First-principles data

an isolated pair of neutral Tl and Pb atoms, lowest electronic state found, relative to the separate atoms by scalar-relativistic ωB97M-V (remark: not checked against measurements; lacks spin-orbit coupling, which matters here) → interaction energy at a separation of 2 Å 5.227 eV, interaction energy at a separation of 2.2 Å 1.528 eV, interaction energy at a separation of 2.4 Å -0.418 eV, interaction energy at a separation of 2.6 Å -1.266 eV
single gas-phase pair of neutral Se and Xe atoms, zero of energy at infinitely separated atoms, lowest electronic state obtained by scalar-relativistic PBE0 (remark: not checked against measurements) → interaction energy at a separation of 0.7 Å 908.8 eV, interaction energy at a separation of 0.8 Å 553.7 eV, interaction energy at a separation of 0.9 Å 346.4 eV, interaction energy at a separation of 1 Å 225.6 eV, interaction energy at a separation of 1.1 Å 151.7 eV, interaction energy at a separation of 1.2 Å 103.7 eV
single gas-phase pair of neutral N and Sb atoms, zero of energy at infinitely separated atoms, lowest electronic state obtained by scalar-relativistic r²SCAN (remark: not checked against measurements) → interaction energy at a separation of 1 Å 63.25 eV, interaction energy at a separation of 1.1 Å 38.56 eV, interaction energy at a separation of 1.2 Å 21.84 eV, interaction energy at a separation of 1.3 Å 11.04 eV, interaction energy at a separation of 1.4 Å 4.311 eV, interaction energy at a separation of 1.5 Å 0.309 eV
an isolated pair of neutral In and I atoms, lowest electronic state found, relative to the separate atoms by scalar-relativistic PBE0 (remark: not checked against measurements) → interaction energy at a separation of 0.35 Å 9481.0 eV, interaction energy at a separation of 0.4 Å 6621.7 eV, interaction energy at a separation of 0.45 Å 4808.0 eV, interaction energy at a separation of 0.5 Å 3566.3 eV, interaction energy at a separation of 0.6 Å 2019.9 eV, interaction energy at a separation of 0.7 Å 1183.4 eV
an isolated pair of neutral Xe and W atoms, lowest electronic state found, relative to the separate atoms by scalar-relativistic LDA (remark: not checked against measurements; lacks spin-orbit coupling, which matters here) → interaction energy at a separation of 1.2 Å 136.9 eV, interaction energy at a separation of 1.3 Å 92.50 eV, interaction energy at a separation of 1.4 Å 62.27 eV, interaction energy at a separation of 1.5 Å 41.95 eV, interaction energy at a separation of 1.6 Å 27.89 eV, interaction energy at a separation of 1.8 Å 12.06 eV
single gas-phase pair of neutral Ni and I atoms, zero of energy at infinitely separated atoms, lowest electronic state obtained by scalar-relativistic MP2 (remark: not checked against measurements) → interaction energy at a separation of 1.4 Å 22.57 eV, interaction energy at a separation of 1.5 Å 13.35 eV, interaction energy at a separation of 1.6 Å 7.188 eV, interaction energy at a separation of 1.8 Å 0.322 eV, interaction energy at a separation of 2 Å -2.460 eV, interaction energy at a separation of 2.2 Å -3.308 eV
single gas-phase pair of neutral Y and Pd atoms, zero of energy at infinitely separated atoms, lowest electronic state obtained by scalar-relativistic MP2 (remark: not checked against measurements) → interaction energy at a separation of 1.5 Å 14.13 eV, interaction energy at a separation of 1.6 Å 7.007 eV, interaction energy at a separation of 1.8 Å -0.166 eV, interaction energy at a separation of 2 Å -2.794 eV, interaction energy at a separation of 2.2 Å -3.506 eV
single gas-phase pair of neutral O and Ti atoms, zero of energy at infinitely separated atoms, lowest electronic state obtained by scalar-relativistic LDA (remark: not checked against measurements) → interaction energy at a separation of 0.4 Å 780.3 eV, interaction energy at a separation of 0.45 Å 576.3 eV, interaction energy at a separation of 0.5 Å 422.8 eV, interaction energy at a separation of 0.6 Å 223.6 eV, interaction energy at a separation of 0.7 Å 117.8 eV, interaction energy at a separation of 0.8 Å 61.96 eV
single gas-phase pair of neutral Br and Xe atoms, zero of energy at infinitely separated atoms, lowest electronic state obtained by scalar-relativistic CCSD(T) (remark: not checked against measurements) → interaction energy at a separation of 2.4 Å 1.582 eV, interaction energy at a separation of 2.6 Å 0.687 eV, interaction energy at a separation of 2.8 Å 0.273 eV, interaction energy at a separation of 3 Å 0.091 eV
an isolated pair of neutral Se and Os atoms, lowest electronic state found, relative to the separate atoms by scalar-relativistic CCSD(T) (remark: not checked against measurements; lacks spin-orbit coupling, which matters here) → interaction energy at a separation of 1.8 Å 0.307 eV, interaction energy at a separation of 2 Å -2.631 eV
an isolated pair of neutral Cs atoms, lowest electronic state found, relative to the separate atoms by scalar-relativistic r²SCAN (remark: not checked against measurements) → interaction energy at a separation of 0.35 Å 10642.8 eV, interaction energy at a separation of 0.4 Å 7373.2 eV, interaction energy at a separation of 0.45 Å 5277.4 eV, interaction energy at a separation of 0.5 Å 3842.0 eV, interaction energy at a separation of 0.6 Å 2113.4 eV, interaction energy at a separation of 0.7 Å 1291.7 eV
single gas-phase pair of neutral Zr and Au atoms, zero of energy at infinitely separated atoms, lowest electronic state obtained by scalar-relativistic PBE0 (remark: not checked against measurements) → interaction energy at a separation of 0.35 Å 10621.1 eV, interaction energy at a separation of 0.4 Å 7308.8 eV, interaction energy at a separation of 0.45 Å 5113.2 eV, interaction energy at a separation of 0.5 Å 3628.0 eV, interaction energy at a separation of 0.6 Å 1966.7 eV, interaction energy at a separation of 0.7 Å 1144.5 eV
single gas-phase pair of neutral N and Hg atoms, zero of energy at infinitely separated atoms, lowest electronic state obtained by scalar-relativistic MP2 (remark: not checked against measurements) → interaction energy at a separation of 1.8 Å 1.860 eV, interaction energy at a separation of 2 Å 0.996 eV, interaction energy at a separation of 2.2 Å 0.578 eV, interaction energy at a separation of 2.4 Å 0.336 eV
single gas-phase pair of neutral B and Al atoms, zero of energy at infinitely separated atoms, lowest electronic state obtained by scalar-relativistic LDA (remark: not checked against measurements) → interaction energy at a separation of 1.3 Å 6.040 eV, interaction energy at a separation of 1.4 Å 2.805 eV, interaction energy at a separation of 1.5 Å 0.567 eV, interaction energy at a separation of 1.6 Å -0.920 eV, interaction energy at a separation of 1.8 Å -2.412 eV
an isolated pair of neutral N and Cu atoms, lowest electronic state found, relative to the separate atoms by scalar-relativistic r²SCAN (remark: not checked against measurements) → interaction energy at a separation of 0.125 Å 9780.3 eV, interaction energy at a separation of 0.15 Å 7065.2 eV, interaction energy at a separation of 0.2 Å 3999.3 eV, interaction energy at a separation of 0.25 Å 2471.3 eV, interaction energy at a separation of 0.3 Å 1641.5 eV, interaction energy at a separation of 0.35 Å 1146.3 eV
an isolated pair of neutral Cr and Ba atoms, lowest electronic state found, relative to the separate atoms by scalar-relativistic MP2 (remark: not checked against measurements) → interaction energy at a separation of 0.9 Å 253.9 eV, interaction energy at a separation of 1 Å 158.5 eV, interaction energy at a separation of 1.1 Å 102.3 eV, interaction energy at a separation of 1.2 Å 67.56 eV, interaction energy at a separation of 1.3 Å 43.36 eV, interaction energy at a separation of 1.4 Å 27.70 eV
single gas-phase pair of neutral Zn and Bi atoms, zero of energy at infinitely separated atoms, lowest electronic state obtained by scalar-relativistic r²SCAN (remark: not checked against measurements) → interaction energy at a separation of 0.35 Å 8672.0 eV, interaction energy at a separation of 0.4 Å 5975.9 eV, interaction energy at a separation of 0.45 Å 4235.0 eV, interaction energy at a separation of 0.5 Å 3033.5 eV, interaction energy at a separation of 0.6 Å 1604.1 eV, interaction energy at a separation of 0.7 Å 909.0 eV
single gas-phase pair of neutral He and Sb atoms, zero of energy at infinitely separated atoms, lowest electronic state obtained by scalar-relativistic MP2 (remark: not checked against measurements) → interaction energy at a separation of 1.4 Å 5.316 eV, interaction energy at a separation of 1.5 Å 4.059 eV, interaction energy at a separation of 1.6 Å 3.261 eV, interaction energy at a separation of 1.8 Å 2.414 eV, interaction energy at a separation of 2 Å 1.463 eV, interaction energy at a separation of 2.2 Å 0.839 eV
single gas-phase pair of neutral H and W atoms, zero of energy at infinitely separated atoms, lowest electronic state obtained by scalar-relativistic LDA (remark: not checked against measurements; lacks spin-orbit coupling, which matters here) → interaction energy at a separation of 0.45 Å 175.9 eV, interaction energy at a separation of 0.5 Å 129.4 eV, interaction energy at a separation of 0.6 Å 72.38 eV, interaction energy at a separation of 0.7 Å 41.73 eV, interaction energy at a separation of 0.8 Å 24.33 eV, interaction energy at a separation of 0.9 Å 13.88 eV
single gas-phase pair of neutral Kr and Cs atoms, zero of energy at infinitely separated atoms, lowest electronic state obtained by scalar-relativistic MP2 (remark: not checked against measurements) → interaction energy at a separation of 0.4 Å 5375.4 eV, interaction energy at a separation of 0.45 Å 3823.5 eV, interaction energy at a separation of 0.5 Å 2823.4 eV, interaction energy at a separation of 0.6 Å 1651.7 eV, interaction energy at a separation of 0.7 Å 996.4 eV, interaction energy at a separation of 0.8 Å 610.4 eV
single gas-phase pair of neutral N and Pb atoms, zero of energy at infinitely separated atoms, lowest electronic state obtained by scalar-relativistic PBE0 (remark: not checked against measurements) → interaction energy at a separation of 0.2 Å 9043.1 eV, interaction energy at a separation of 0.25 Å 5633.2 eV, interaction energy at a separation of 0.3 Å 3668.4 eV, interaction energy at a separation of 0.35 Å 2477.6 eV, interaction energy at a separation of 0.4 Å 1738.5 eV, interaction energy at a separation of 0.45 Å 1256.4 eV
an isolated pair of neutral Na and Sr atoms, lowest electronic state found, relative to the separate atoms by scalar-relativistic MP2 (remark: not checked against measurements) → interaction energy at a separation of 3.5 Å 0.068 eV
single gas-phase pair of neutral Cl and Rb atoms, zero of energy at infinitely separated atoms, lowest electronic state obtained by scalar-relativistic PBE0 (remark: not checked against measurements) → interaction energy at a separation of 0.2 Å 11509.5 eV, interaction energy at a separation of 0.25 Å 7046.3 eV, interaction energy at a separation of 0.3 Å 4592.5 eV, interaction energy at a separation of 0.35 Å 3169.9 eV, interaction energy at a separation of 0.4 Å 2290.7 eV, interaction energy at a separation of 0.45 Å 1675.9 eV
single gas-phase pair of neutral Ne and Se atoms, zero of energy at infinitely separated atoms, lowest electronic state obtained by scalar-relativistic CCSD(T) (remark: not checked against measurements) → interaction energy at a separation of 0.15 Å 11265.0 eV, interaction energy at a separation of 0.2 Å 6529.5 eV, interaction energy at a separation of 0.25 Å 4169.7 eV, interaction energy at a separation of 0.3 Å 2739.2 eV, interaction energy at a separation of 0.35 Å 1859.6 eV, interaction energy at a separation of 0.4 Å 1302.1 eV
single gas-phase pair of neutral Si and Y atoms, zero of energy at infinitely separated atoms, lowest electronic state obtained by scalar-relativistic PBE0 (remark: not checked against measurements) → interaction energy at a separation of 0.2 Å 10169.7 eV, interaction energy at a separation of 0.25 Å 6259.2 eV, interaction energy at a separation of 0.3 Å 4075.6 eV, interaction energy at a separation of 0.35 Å 2800.6 eV, interaction energy at a separation of 0.4 Å 2015.3 eV, interaction energy at a separation of 0.45 Å 1490.0 eV
single gas-phase pair of neutral Be and Y atoms, zero of energy at infinitely separated atoms, lowest electronic state obtained by scalar-relativistic PBE0 (remark: not checked against measurements) → interaction energy at a separation of 0.8 Å 91.58 eV, interaction energy at a separation of 0.9 Å 59.50 eV, interaction energy at a separation of 1 Å 38.58 eV, interaction energy at a separation of 1.1 Å 25.13 eV, interaction energy at a separation of 1.2 Å 16.61 eV, interaction energy at a separation of 1.3 Å 11.27 eV
single gas-phase pair of neutral Na and Ar atoms, zero of energy at infinitely separated atoms, lowest electronic state obtained by scalar-relativistic r²SCAN (remark: not checked against measurements) → interaction energy at a separation of 0.4 Å 963.0 eV, interaction energy at a separation of 0.45 Å 731.2 eV, interaction energy at a separation of 0.5 Å 544.5 eV, interaction energy at a separation of 0.6 Å 306.9 eV, interaction energy at a separation of 0.7 Å 184.1 eV, interaction energy at a separation of 0.8 Å 117.9 eV
single gas-phase pair of neutral Mg and Ta atoms, zero of energy at infinitely separated atoms, lowest electronic state obtained by scalar-relativistic LDA (remark: not checked against measurements; lacks spin-orbit coupling, which matters here) → interaction energy at a separation of 1.5 Å 13.94 eV, interaction energy at a separation of 1.6 Å 9.757 eV, interaction energy at a separation of 1.8 Å 4.836 eV, interaction energy at a separation of 2 Å 1.973 eV, interaction energy at a separation of 2.2 Å 0.374 eV, interaction energy at a separation of 2.4 Å -0.433 eV
single gas-phase pair of neutral P and Ti atoms, zero of energy at infinitely separated atoms, lowest electronic state obtained by scalar-relativistic PBE0 (remark: not checked against measurements) → interaction energy at a separation of 1 Å 69.47 eV, interaction energy at a separation of 1.1 Å 43.20 eV, interaction energy at a separation of 1.2 Å 27.36 eV, interaction energy at a separation of 1.3 Å 16.99 eV, interaction energy at a separation of 1.4 Å 10.23 eV, interaction energy at a separation of 1.5 Å 5.469 eV
an isolated pair of neutral Ru and In atoms, lowest electronic state found, relative to the separate atoms by scalar-relativistic LDA (remark: not checked against measurements) → interaction energy at a separation of 0.8 Å 586.8 eV, interaction energy at a separation of 0.9 Å 359.3 eV, interaction energy at a separation of 1 Å 229.0 eV, interaction energy at a separation of 1.1 Å 148.4 eV, interaction energy at a separation of 1.2 Å 96.19 eV, interaction energy at a separation of 1.3 Å 62.01 eV
single gas-phase pair of neutral Cr and La atoms, zero of energy at infinitely separated atoms, lowest electronic state obtained by scalar-relativistic MP2 (remark: not checked against measurements; far from CCSD(T), as second order isn't enough) → interaction energy at a separation of 1.3 Å 32.30 eV, interaction energy at a separation of 1.4 Å 18.50 eV, interaction energy at a separation of 1.5 Å 8.620 eV
single gas-phase pair of neutral O and Mn atoms, zero of energy at infinitely separated atoms, lowest electronic state obtained by scalar-relativistic MP2 (remark: not checked against measurements) → interaction energy at a separation of 0.9 Å 34.60 eV, interaction energy at a separation of 1 Å 18.92 eV, interaction energy at a separation of 1.1 Å 9.376 eV, interaction energy at a separation of 1.2 Å 3.495 eV, interaction energy at a separation of 1.3 Å -0.203 eV, interaction energy at a separation of 1.4 Å -1.822 eV